Computed values

reaction step c-C5H5* → CHCHCHCHCH* over Ir(111) | RPBE//rev-vdW-DF2 (remark: not checked against measurements) | reaction energy for separately adsorbed reactants and products: 0.19 eV
Mg-doped monoclinic ZrO2 (P21/c) with Mg on 3.12% of cation sites and charge-compensating vacancies on 1.56% of O sites, in-plane cell vectors of the polar phase's (001) plane scaled by -3% biaxial strain, own orientation of lowest energy, one special quasi-random Zr31MgO63 cell | LDA (remark: not checked against measurements) | short lattice constant of the pseudocubic cell: 4.864 Å | intermediate pseudocubic lattice constant: 5.047 Å | longest edge of the pseudocubic cell: 5.376 Å